ordered Rb0.5Li0.5FeI4 (P-3) | r²SCAN+U+rVV10 | energy above hull 55 meV/atom | density 4.41 g/cm³ | formation energy with spin-orbit coupling -0.679 eV/atom